Simulation summary

| compound | symmetry | case | functional | remark | distance from the Zn atom to its nearest neighbour, O (charge +1) [Å] | displacement of the Zn atom from the lattice site (charge +1) [Å] |
|---|---|---|---|---|---|---|
| ferroelectric LiTaO3 | No. 161 | Zn_Ta | DD-RSH-CAM | this charge state isn't settled | 1.88 | 0.69 |